Simulation summary

| Crystal | Space group | Theory | Remark | Energy of mixing from YNi2SiP and YNi2SiAs in the I4mm structure [meV/atom] |
|---|---|---|---|---|
| As1 Ni4 P1 Si2 Y2 | Amm2, no. 38 | r2SCAN+rVV10 | doubtful: it includes the strain energy of another functional's geometry | 0.181 |